First-principles data

CH2CHCH2 adsorbed on Ir(100)
functional: rev-vdW-DF2
net QTAIM charge on the adsorbate: -0.13 e
ΔWF on adsorption, 1.19 nm² per adsorbate: -0.55 eV
highest adsorbate normal-mode frequency (harmonic approximation): 3020 1/cm